First-principles data

* initially bare W(110), after adsorbing 14.2 Cl per nm², 0.85 nm² cell: r²SCAN+rVV10 (remark: a rebuilt layer, which a real surface needn't reach; from a provisional projection) pre-modification mean ICOHP of the W-W back bonds that survive, at surface W that becomes bonded to 1 added Cl -2.60 eV, avg. ICOHP (W–W back bonds, intact), after modification, surface W bound to 1 added Cl -2.55 eV